Calculated properties

orthorhombic BaCaMgSb₂ in Cmc2₁; r2SCAN+rVV10 and r2SCAN; mean longitudinal polar phonon 19 meV
orthorhombic Rb₂Pd₃Se₄ in Fddd; r2SCAN+rVV10 and r2SCAN; mean longitudinal polar phonon 11 meV